Simulation summary

HSE06 + spin-orbit coupling predicts that holes in Li3BO3 (P21/c) has a Seebeck coefficient (1e+18 cm⁻³ doping, 300 K) of 702 uV/K, a Seebeck coefficient (1e+19 cm⁻³ doping, 300 K) of 504 uV/K, a Seebeck coefficient (1e+20 cm⁻³ doping, 300 K) of 306 uV/K and a Seebeck coefficient (1e+21 cm⁻³ doping, 300 K) of 118 uV/K. HSE06 + spin-orbit coupling gives valence-band holes in Cs2Zn3S4 (Ibam) a Seebeck coefficient (1e+18 cm⁻³ doping, 300 K) of 604 uV/K, a Seebeck coefficient (1e+19 cm⁻³ doping, 300 K) of 407 uV/K, a Seebeck coefficient (1e+20 cm⁻³ doping, 300 K) of 223 uV/K and a Seebeck coefficient (1e+21 cm⁻³ doping, 300 K) of 94 uV/K. r²SCAN + spin-orbit coupling predicts that free carriers (electrons) in SrGeF6 (R-3) has a Seebeck coefficient (1e+18 cm⁻³ doping, 300 K) of -435 uV/K, a Seebeck coefficient (1e+19 cm⁻³ doping, 300 K) of -242 uV/K and a Seebeck coefficient (1e+20 cm⁻³ doping, 300 K) of -85 uV/K. r²SCAN + spin-orbit coupling gives free carriers (electrons) in Bi(SO3)F (P21/m) a Seebeck coefficient (1e+18 cm⁻³ doping, 300 K) of -587 uV/K, a Seebeck coefficient (1e+19 cm⁻³ doping, 300 K) of -389 uV/K, a Seebeck coefficient (1e+20 cm⁻³ doping, 300 K) of -196 uV/K and a Seebeck coefficient (1e+21 cm⁻³ doping, 300 K) of -65 uV/K. r²SCAN + spin-orbit coupling predicts that valence-band holes in Ba2YInS5 (Cmc21) has a Seebeck coefficient (1e+18 cm⁻³ doping, 300 K) of 539 uV/K, a Seebeck coefficient (1e+19 cm⁻³ doping, 300 K) of 344 uV/K, a Seebeck coefficient (1e+20 cm⁻³ doping, 300 K) of 170 uV/K and a Seebeck coefficient (1e+21 cm⁻³ doping, 300 K) of 72 uV/K. r²SCAN + spin-orbit coupling predicts that valence-band holes in Ag2MgTiSe4 (I-4) (remark: The undoped crystal's own electrons and holes change the coefficient by 10 μV/K or more up to 10¹⁸ per cm³ at 900 K, and the second set's often at heavier doping and lower temperature too. Those values hang on the gap, and on giving electrons and holes the same relaxation time. r2SCAN usually makes a gap too narrow. HSE06 gives these bands a gap of 2.02 eV) has a Seebeck coefficient (1e+18 cm⁻³ doping, 300 K) of 608 uV/K, a Seebeck coefficient (1e+19 cm⁻³ doping, 300 K) of 411 uV/K, a Seebeck coefficient (1e+20 cm⁻³ doping, 300 K) of 225 uV/K and a Seebeck coefficient (1e+21 cm⁻³ doping, 300 K) of 85 uV/K. HSE06 + spin-orbit coupling gives free carriers (electrons) in Lu2O2(O2) (C2/m) a Seebeck coefficient (1e+18 cm⁻³ doping, 300 K) of -721 uV/K, a Seebeck coefficient (1e+19 cm⁻³ doping, 300 K) of -523 uV/K, a Seebeck coefficient (1e+20 cm⁻³ doping, 300 K) of -329 uV/K and a Seebeck coefficient (1e+21 cm⁻³ doping, 300 K) of -151 uV/K. r²SCAN + spin-orbit coupling gives valence-band holes in parakeldyshite (Na2ZrSi2O7) a Seebeck coefficient (1e+18 cm⁻³ doping, 300 K) of 678 uV/K, a Seebeck coefficient (1e+19 cm⁻³ doping, 300 K) of 480 uV/K, a Seebeck coefficient (1e+20 cm⁻³ doping, 300 K) of 284 uV/K and a Seebeck coefficient (1e+21 cm⁻³ doping, 300 K) of 101 uV/K. r²SCAN + spin-orbit coupling gives free carriers (electrons) in Cu2MgGeSe4 (I-42m) (remark: The undoped crystal's own electrons and holes change the coefficient by 10 μV/K or more up to 10¹⁸ per cm³ at 600 K and up to 10¹⁹ at 900 K, and the second set's often at heavier doping and lower temperature too. Those values hang on the gap, and on giving electrons and holes the same relaxation time. r2SCAN usually makes a gap too narrow. HSE06 gives these bands a gap of 1.15 eV) a Seebeck coefficient (1e+18 cm⁻³ doping, 300 K) of -211 uV/K, a Seebeck coefficient (1e+19 cm⁻³ doping, 300 K) of -76 uV/K and a Seebeck coefficient (1e+20 cm⁻³ doping, 300 K) of -58 uV/K. r²SCAN + spin-orbit coupling gives valence-band holes in ordered Sr0.75Ca0.25S (Cmmm) a Seebeck coefficient (1e+18 cm⁻³ doping, 300 K) of 539 uV/K, a Seebeck coefficient (1e+19 cm⁻³ doping, 300 K) of 343 uV/K, a Seebeck coefficient (1e+20 cm⁻³ doping, 300 K) of 168 uV/K and a Seebeck coefficient (1e+21 cm⁻³ doping, 300 K) of 67 uV/K. r²SCAN + spin-orbit coupling predicts that free carriers (electrons) in Sr2InSbO6 (P21/c) has a Seebeck coefficient (1e+18 cm⁻³ doping, 300 K) of -368 uV/K, a Seebeck coefficient (1e+19 cm⁻³ doping, 300 K) of -181 uV/K and a Seebeck coefficient (1e+20 cm⁻³ doping, 300 K) of -53 uV/K. HSE06 + spin-orbit coupling predicts that valence-band holes in LaIrSi-type BaPtAs has a Seebeck coefficient (1e+18 cm⁻³ doping, 300 K) of 21 uV/K, a Seebeck coefficient (1e+19 cm⁻³ doping, 300 K) of 21 uV/K, a Seebeck coefficient (1e+20 cm⁻³ doping, 300 K) of 24 uV/K and a Seebeck coefficient (1e+21 cm⁻³ doping, 300 K) of 24 uV/K. r²SCAN + spin-orbit coupling gives free carriers (electrons) in RbNdTa2O7 (P4/mmm) a Seebeck coefficient (1e+18 cm⁻³ doping, 300 K) of -473 uV/K, a Seebeck coefficient (1e+19 cm⁻³ doping, 300 K) of -274 uV/K, a Seebeck coefficient (1e+20 cm⁻³ doping, 300 K) of -89 uV/K and a Seebeck coefficient (1e+21 cm⁻³ doping, 300 K) of -21 uV/K. HSE06 + spin-orbit coupling gives holes in Sb2OTe2 (C2/m) a Seebeck coefficient (1e+18 cm⁻³ doping, 300 K) of 554 uV/K, a Seebeck coefficient (1e+19 cm⁻³ doping, 300 K) of 366 uV/K, a Seebeck coefficient (1e+20 cm⁻³ doping, 300 K) of 189 uV/K and a Seebeck coefficient (1e+21 cm⁻³ doping, 300 K) of 41 uV/K. HSE06 + spin-orbit coupling predicts that valence-band holes in GaAl2N3 (Cc) has a Seebeck coefficient (1e+18 cm⁻³ doping, 300 K) of 698 uV/K, a Seebeck coefficient (1e+19 cm⁻³ doping, 300 K) of 500 uV/K, a Seebeck coefficient (1e+20 cm⁻³ doping, 300 K) of 304 uV/K and a Seebeck coefficient (1e+21 cm⁻³ doping, 300 K) of 127 uV/K. HSE06 + spin-orbit coupling gives valence-band holes in HfS2 (R-3m) a Seebeck coefficient (1e+18 cm⁻³ doping, 300 K) of 607 uV/K, a Seebeck coefficient (1e+19 cm⁻³ doping, 300 K) of 409 uV/K, a Seebeck coefficient (1e+20 cm⁻³ doping, 300 K) of 214 uV/K and a Seebeck coefficient (1e+21 cm⁻³ doping, 300 K) of 53 uV/K. r²SCAN + spin-orbit coupling predicts that free carriers (electrons) in Na2CrO4 (Cmcm) has a Seebeck coefficient (1e+18 cm⁻³ doping, 300 K) of -732 uV/K, a Seebeck coefficient (1e+19 cm⁻³ doping, 300 K) of -534 uV/K, a Seebeck coefficient (1e+20 cm⁻³ doping, 300 K) of -337 uV/K and a Seebeck coefficient (1e+21 cm⁻³ doping, 300 K) of -153 uV/K. r²SCAN + spin-orbit coupling gives valence-band holes in Li5NCl2 (R-3m) a Seebeck coefficient (1e+18 cm⁻³ doping, 300 K) of 636 uV/K, a Seebeck coefficient (1e+19 cm⁻³ doping, 300 K) of 437 uV/K, a Seebeck coefficient (1e+20 cm⁻³ doping, 300 K) of 240 uV/K and a Seebeck coefficient (1e+21 cm⁻³ doping, 300 K) of 61 uV/K. r²SCAN + spin-orbit coupling gives free carriers (electrons) in Sc2(CN2)3 (C2/m) a Seebeck coefficient (1e+18 cm⁻³ doping, 300 K) of -604 uV/K, a Seebeck coefficient (1e+19 cm⁻³ doping, 300 K) of -406 uV/K, a Seebeck coefficient (1e+20 cm⁻³ doping, 300 K) of -208 uV/K and a Seebeck coefficient (1e+21 cm⁻³ doping, 300 K) of -42 uV/K. r²SCAN + spin-orbit coupling gives holes in Ca2OTe (P4/nmm) a Seebeck coefficient (1e+18 cm⁻³ doping, 300 K) of 548 uV/K, a Seebeck coefficient (1e+19 cm⁻³ doping, 300 K) of 351 uV/K, a Seebeck coefficient (1e+20 cm⁻³ doping, 300 K) of 165 uV/K and a Seebeck coefficient (1e+21 cm⁻³ doping, 300 K) of 38 uV/K. HSE06 + spin-orbit coupling gives free carriers (electrons) in TaRuP (Pnma) a Seebeck coefficient (1e+18 cm⁻³ doping, 300 K) of -3 uV/K, a Seebeck coefficient (1e+19 cm⁻³ doping, 300 K) of -3 uV/K, a Seebeck coefficient (1e+20 cm⁻³ doping, 300 K) of -3 uV/K and a Seebeck coefficient (1e+21 cm⁻³ doping, 300 K) of -3 uV/K. r²SCAN + spin-orbit coupling predicts that valence-band holes in ordered MgTe0.75Se0.25 (P-4m2) has a Seebeck coefficient (1e+18 cm⁻³ doping, 300 K) of 502 uV/K, a Seebeck coefficient (1e+19 cm⁻³ doping, 300 K) of 312 uV/K, a Seebeck coefficient (1e+20 cm⁻³ doping, 300 K) of 162 uV/K and a Seebeck coefficient (1e+21 cm⁻³ doping, 300 K) of 63 uV/K. r²SCAN + spin-orbit coupling gives valence-band holes in BaPdS2 (Cmcm) (remark: The undoped crystal's own electrons and holes change the coefficient by 10 μV/K or more up to 10¹⁸ per cm³ at 300 K, up to 10¹⁹ at 600 K and up to 10²⁰ at 900 K, and the second set's often at heavier doping and lower temperature too. Those values, of which some even have their sign reversed, hang on the gap, and on giving electrons and holes the same relaxation time. r2SCAN usually makes a gap too narrow. HSE06 gives these bands a gap of 1.19 eV) a Seebeck coefficient (1e+18 cm⁻³ doping, 300 K) of 619 uV/K, a Seebeck coefficient (1e+19 cm⁻³ doping, 300 K) of 453 uV/K, a Seebeck coefficient (1e+20 cm⁻³ doping, 300 K) of 258 uV/K and a Seebeck coefficient (1e+21 cm⁻³ doping, 300 K) of 83 uV/K. HSE06 + spin-orbit coupling predicts that holes in ScGaO3 (P63/mmc) has a Seebeck coefficient (1e+18 cm⁻³ doping, 300 K) of 578 uV/K, a Seebeck coefficient (1e+19 cm⁻³ doping, 300 K) of 381 uV/K, a Seebeck coefficient (1e+20 cm⁻³ doping, 300 K) of 198 uV/K and a Seebeck coefficient (1e+21 cm⁻³ doping, 300 K) of 82 uV/K. r²SCAN + spin-orbit coupling predicts that free carriers (electrons) in PdSe2O5 (C2/c) (remark: The undoped crystal's own electrons and holes change the coefficient by 10 μV/K or more up to 10¹⁸ per cm³ at 900 K, and the second set's often at heavier doping and lower temperature too. Those values hang on the gap, and on giving electrons and holes the same relaxation time. r2SCAN usually makes a gap too narrow. HSE06 gives these bands a gap of 2.84 eV) has a Seebeck coefficient (1e+18 cm⁻³ doping, 300 K) of -661 uV/K, a Seebeck coefficient (1e+19 cm⁻³ doping, 300 K) of -462 uV/K, a Seebeck coefficient (1e+20 cm⁻³ doping, 300 K) of -264 uV/K and a Seebeck coefficient (1e+21 cm⁻³ doping, 300 K) of -78 uV/K. r²SCAN + spin-orbit coupling predicts that free carriers (electrons) in Y4Te2SeS4 (C2/m) has a Seebeck coefficient (1e+18 cm⁻³ doping, 300 K) of -593 uV/K, a Seebeck coefficient (1e+19 cm⁻³ doping, 300 K) of -399 uV/K, a Seebeck coefficient (1e+20 cm⁻³ doping, 300 K) of -231 uV/K and a Seebeck coefficient (1e+21 cm⁻³ doping, 300 K) of -77 uV/K. HSE06 + spin-orbit coupling predicts that valence-band holes in La3NbO7 (Cmcm) has a Seebeck coefficient (1e+18 cm⁻³ doping, 300 K) of 614 uV/K, a Seebeck coefficient (1e+19 cm⁻³ doping, 300 K) of 416 uV/K, a Seebeck coefficient (1e+20 cm⁻³ doping, 300 K) of 222 uV/K and a Seebeck coefficient (1e+21 cm⁻³ doping, 300 K) of 70 uV/K. r²SCAN + spin-orbit coupling predicts that free carriers (electrons) in rock-salt BaSe has a Seebeck coefficient (1e+18 cm⁻³ doping, 300 K) of -497 uV/K, a Seebeck coefficient (1e+19 cm⁻³ doping, 300 K) of -302 uV/K, a Seebeck coefficient (1e+20 cm⁻³ doping, 300 K) of -126 uV/K and a Seebeck coefficient (1e+21 cm⁻³ doping, 300 K) of -32 uV/K. HSE06 + spin-orbit coupling gives free carriers (electrons) in YS2 (C2/m) a Seebeck coefficient (1e+18 cm⁻³ doping, 300 K) of -418 uV/K, a Seebeck coefficient (1e+19 cm⁻³ doping, 300 K) of -226 uV/K, a Seebeck coefficient (1e+20 cm⁻³ doping, 300 K) of -79 uV/K and a Seebeck coefficient (1e+21 cm⁻³ doping, 300 K) of -49 uV/K. r²SCAN + spin-orbit coupling gives electrons in K3Si(NO3)F6 (P63/mmc) (remark: The electrons are so heavy that they may hop rather than move in bands, which the calculation assumes) a Seebeck coefficient (1e+18 cm⁻³ doping, 300 K) of -689 uV/K, a Seebeck coefficient (1e+19 cm⁻³ doping, 300 K) of -491 uV/K, a Seebeck coefficient (1e+20 cm⁻³ doping, 300 K) of -295 uV/K and a Seebeck coefficient (1e+21 cm⁻³ doping, 300 K) of -112 uV/K. HSE06 + spin-orbit coupling gives free carriers (electrons) in AgIn2PSe2 (I-4m2) a Seebeck coefficient (1e+18 cm⁻³ doping, 300 K) of -196 uV/K and a Seebeck coefficient (1e+19 cm⁻³ doping, 300 K) of -63 uV/K. r²SCAN + spin-orbit coupling predicts that free carriers (electrons) in langasite-type Ba3Ga2Ge4O14 has a Seebeck coefficient (1e+18 cm⁻³ doping, 300 K) of -368 uV/K, a Seebeck coefficient (1e+19 cm⁻³ doping, 300 K) of -181 uV/K and a Seebeck coefficient (1e+20 cm⁻³ doping, 300 K) of -53 uV/K.